Computed values

r2SCAN run on BiTeI, freestanding sheet, in-plane strain: +2%, biaxial finished: calculated energy band gap = 1.67 eV